Calculated properties

[r2SCAN] HfZr3V2N6 (P-1), neutral Zr vacancy (Vac_Zr) (site 2 of 2), calculated in a cell of 24 atoms: DOS near EF (about ±0.4 eV) = 0.265 states/eV per atom, spin polarization P close to the Fermi level = 29.19 %, net magnetic moment of the simulation cell (spin only) = 7.932 μ_B, maximum local spin moment = 1.744 μ_B
[PBEsol] Ag15In4Bi (P4/mmm), neutral Ag vacancy (V_Ag) (site 3 of 6), calculated in a cell of 40 atoms: DOS near EF (about ±0.4 eV) = 0.312 states/eV per atom
[HSE06] Au7Cd2Ga2 (C2/m): DOS near EF (about ±0.4 eV) = 0.245 states/eV per atom
[GFN1-xTB (tight binding)] TiMo3Se8 (P-6m2): DOS near EF (about ±0.4 eV) = 0.249 states/eV per atom
[r2SCAN] MoNi7 (Fm-3m), neutral Mo vacancy (V_Mo), calculated in a cell of 32 atoms: DOS near EF (about ±0.4 eV) = 1.093 states/eV per atom, spin polarization P close to the Fermi level = -51.48 %, net magnetic moment of the simulation cell (spin only) = 12.09 μ_B, maximum local spin moment = 0.966 μ_B
[HSE06] A15 Ti3Pt, substitutional Cd impurity at the Ti site (Cd_Ti), 4.17% Cd substitution: DOS near EF (about ±0.4 eV) = 0.741 states/eV per atom
[HISS] Sc3PtGa2Al3 (P-62m), substitutional Zr impurity at the Sc site (Zr_Sc), substitution level 1/9: DOS near EF (about ±0.4 eV) = 0.204 states/eV per atom
[r2SCAN] Sc2Pt4AlGe (Amm2), Ir substituting for Pt (next to 1 Al, 2 Ge, 4 Pt and 4 Sc), 1 in 12: DOS near EF (about ±0.4 eV) = 0.331 states/eV per atom
[LDA] NpSi3 (P4/mmm): DOS near EF (about ±0.4 eV) = 1.168 states/eV per atom, maximum local spin moment = 1.862 μ_B
[r²SCAN+SOC] La2Pt4ZnGa3 (P-4m2), neutral Ga vacancy (V_Ga) (5-fold site), calculated in a cell of 30 atoms: DOS near EF (about ±0.4 eV) = 0.588 states/eV per atom
[HSE06] Hf4SeS (P-6m2), neutral O interstitial, 24-atom cell: DOS near EF (about ±0.4 eV) = 0.348 states/eV per atom
[optB88-vdW] Fe3IrSi4 (R3), neutral Si vacancy (V_Si) (next to 5 Fe, 2 Ir and 6 Si), calculated in a cell of 32 atoms: DOS near EF (about ±0.4 eV) = 0.742 states/eV per atom, spin polarization P close to the Fermi level = 0.34 %, net magnetic moment of the simulation cell (spin only) = 4.746 μ_B, maximum local spin moment = 1.464 μ_B
[GFN1-xTB (tight binding)] Ti3S5Te (P3m1): DOS near EF (about ±0.4 eV) = 1.674 states/eV per atom
[PBEsol] Ru5Pt3 (Cmm2), neutral Ru vacancy (next to 5 Pt and 7 Ru), 32-atom cell: DOS near EF (about ±0.4 eV) = 1.153 states/eV per atom
[r2SCAN] Zr2Sn (I4/mcm): DOS near EF (about ±0.4 eV) = 0.523 states/eV per atom
[r2SCAN] VB3 (C2/m), Al substituting for B (4-fold site), 1 in 18: DOS near EF (about ±0.4 eV) = 0.205 states/eV per atom
[PBEsol] Ba2Nb5O9 (P4/mmm), substitutional Sb impurity at the Nb site (Sb_Nb) (5-fold site), substitution level 1/10: DOS near EF (about ±0.4 eV) = 0.229 states/eV per atom
[PBEsol] Na2MnZrSe4 (P2/m) (remark: not the ground state; doubtful: the moment doesn't fit the electron count, so bands are partly filled on this k-mesh): DOS near EF (about ±0.4 eV) = 0.231 states/eV per atom, spin polarization P close to the Fermi level = 38.25 %, maximum local spin moment = 4.258 μ_B
[HSE06] Sr3Fe2GaO9 (P-3m1), V substituting for Fe, 1 in 6: DOS near EF (about ±0.4 eV) = 0.073 states/eV per atom, spin polarization P close to the Fermi level = 90.76 %, net magnetic moment of the simulation cell (spin only) = 18 μ_B, maximum local spin moment = 3.569 μ_B
[r2SCAN] MgAu5Bi (P4/mmm): DOS near EF (about ±0.4 eV) = 0.348 states/eV per atom
[r²SCAN+D3(BJ)-ATM] MgLa3Pt2AuIn2 (Amm2): DOS near EF (about ±0.4 eV) = 0.609 states/eV per atom
[r2SCAN] Ni3Zn4 (P63/m), neutral Ni vacancy, 28-atom cell: DOS near EF (about ±0.4 eV) = 0.524 states/eV per atom
[HSE06] Sc2Rh4ZnSn (R-3m), In substituting for Zn, 1 in 4: DOS near EF (about ±0.4 eV) = 0.293 states/eV per atom
[PBEsol] L12 AuCu3, substitutional Ga impurity at the Au site (Ga_Au), substitution level 1/8: DOS near EF (about ±0.4 eV) = 0.309 states/eV per atom
[LDA] CaMg8Y3 (P3m1), neutral Y vacancy (V_Y) (next to 12 Mg and 4 Y), calculated in a cell of 36 atoms: DOS near EF (about ±0.4 eV) = 0.978 states/eV per atom
[HSE06] Mo3Al2C (P4132), substitutional vanadium impurity at the Mo site, substitution level 1/12 (remark: doubtful: the cells may differ in a second way, such as a distortion that only some of them made, so their differences needn't come from the stated change): DOS near EF (about ±0.4 eV) = 0.441 states/eV per atom
[r2SCAN] G-phase Ti6Co7Al16, neutral Co vacancy (V_Co) (site 1 of 2), calculated in a cell of 29 atoms: DOS near EF (about ±0.4 eV) = 0.668 states/eV per atom
[r2SCAN] Mg3Cu2Zn2P4 (P-3m1), neutral P vacancy (V_P) (7-fold site), calculated in a cell of 33 atoms: DOS near EF (about ±0.4 eV) = 0.147 states/eV per atom
[PBEsol] Hf4Ti2PdSb (Pm): DOS near EF (about ±0.4 eV) = 1.009 states/eV per atom, G_Hill = 58.56 GPa, E_Hill = 152.7 GPa, highest phonon frequency at q = 0 for the cell used in the calculation = 293.6 1/cm, alloy formation enthalpy from the Pm-3 parent compounds Ti6PdSb and Hf6PdSb = 17.98 meV atom⁻¹, Poisson's ratio (Voigt–Reuss–Hill average) = 0.303
[PBEsol] CoRhZnB (P21): DOS near EF (about ±0.4 eV) = 0.631 states/eV per atom, alloy formation enthalpy from the Cmcm parent compounds Rh2ZnB and Co2ZnB = 38.82 meV atom⁻¹
[r²SCAN+SOC] Ta7Cu6 (R-3m), substitutional Hf impurity at the Ta site (Hf_Ta) (12-fold site), substitution level 1/28: DOS near EF (about ±0.4 eV) = 0.730 states/eV per atom
[r2SCAN] GaAl5 (P-3m1), substitutional In impurity at the Ga site (In_Ga), substitution level 1/4: DOS near EF (about ±0.4 eV) = 0.385 states/eV per atom